Q: What does transition-state theory on optB88-vdW//r2SCAN+rVV10 (no better than guessing on published processes) give for the initial uptake of Mo(CO)6 after the inhibitor butyl(dimethylamino)dimethylsilane (100 Pa; a full layer wherever it stays) on uncovered W(110) vs. NH₂/NH-terminated amorphous Si₃N₄ (4.3 and 4.3 per nm² respectively) (P_prec = 10 Pa) (remark: r2SCAN+rVV10 missed its lab check on sticking probabilities; first steps on ideal surfaces, not a film's selectivity; one patch of a glass that a learned potential made; the slab has a lower form; this approach missed its lab check on selectivity; uptake on W(110) is rough)?
A: The lg of the substrate-to-substrate uptake rate ratio, W(110) divided by Si₃N₄, T = 150 °C is -10.5, the lg of the substrate-to-substrate uptake rate ratio, W(110) divided by Si₃N₄, T = 250 °C is -8.8 and the lg of the substrate-to-substrate uptake rate ratio, W(110) divided by Si₃N₄, T = 350 °C is -7.7.